{"compound": "HoOBr", "space_group": "R3̄m", "method": "r2SCAN+rVV10", "remark": "4f moments left out", "net moment of a free layer [μB per nm²]": 0}